Computed values

Compound, Symmetry, System, Method, Result
C15 ScFe2, -, -, r2SCAN, occupation n_3d per Sc atom 2.0; barycentre of the filled part of the Sc 3d band referenced to the Fermi energy -1.39 eV; occupation n_3d per Fe atom 6.8; barycentre of the filled part of the Fe 3d band referenced to the Fermi energy -1.95 eV
Na2ScNpS4, P2/m, 237Np Mössbauer spectrum, r2SCAN, Np IS vs. NpAl2 19 mm/s